First-principles data

r2SCAN gives Tl3O4 [No. 227] an absorption of a small sphere in water (400 to 700 nm) of 9.6 μm²/μm³ and an absorption of a small sphere in water (700 to 1350 nm) of 21 μm²/μm³.

r2SCAN+rVV10 predicts that Ba3Sc2Bi4 [C2/m] has an absorption of a small sphere in water (400 to 700 nm) of 11 μm²/μm³ and an absorption of a small sphere in water (700 to 1350 nm) of 3.2 μm²/μm³.